Computed values

According to vdW-DF2, plutonium cobalt carbide (PuCoC2) [No. 38] (biaxial ε_∥ = +1.5%, (001) plane) has a magnetic moment per atom of 1.24 μ_B/atom.

According to r2SCAN, Ge4SnSTe4 [No. 166] has an E_f of -0.05 eV/atom.

According to r2SCAN, AgCuHgGeSe4 [Ama2] (+2.4% uniaxial strain along [100], other dimensions held) has a computed band gap E_g of 0.00 eV.

At the MACE-MPA-0 (machine-learned potential) level, Sc2FeIn4Sn2 [I4/mmm] (remark: without LO-TO splitting) shows a highest-frequency Γ mode without LO–TO splitting of 189 1/cm.